Simulation summary

formula & symmetry & case & method & Eg(G0W0) − Eg(HSE06) [eV] \\
\hline
Al₃AgAs₂Se₂ & #115 & - & derived from G0W0 from HSE06 & 0.55 \\
Zn₂HgSe₃ & #9 & - & derived from G0W0 from HSE06 & 0.37 \\
Al₂Ba₂CsF₁₁ & #139 & - & derived from G0W0 from HSE06 & 2.84 \\
alpha-Al2O3 & R-3c & - & derived from G0W0 from HSE06 & 1.90 \\
Sc₂Sr₂O₅ & #46 & - & derived from G0W0 from HSE06 & 1.02 \\
ZnMg₂S₃ & #9 & - & derived from G0W0 from HSE06 & 0.94 \\
ordered Cd₀.₈Zn₀.₂S & #82 & - & derived from G0W0 from HSE06 & 0.47 \\
Y₂Cl₃ & #12 & - & derived from G0W0 from HSE06 & 0.44 \\
InZnAsSe & #160 & - & derived from G0W0 from HSE06 & 0.36 \\
NbLiRb₂S₄ & #70 & - & derived from G0W0 from HSE06 & 1.13 \\
alpha-Zn2V2O7 & C2/c & - & derived from G0W0 from HSE06 & 0.82 \\
Ta2O5 & Pnma & start: HSE06 & derived from G0W0 from HSE06 & 1.04 \\
monoclinic Mo₂BaTeO₉ & - & - & derived from G0W0 from HSE06 & 1.04 \\
Bi₂LaO₄Cl & #123 & - & derived from G0W0 from HSE06 & 0.65 \\
GaInAg₂Te₄ & #82 & - & derived from G0W0 from HSE06 & 0.24 \\
Rb2AgVSe4 & Fddd & - & derived from G0W0 from HSE06 & 0.47 \\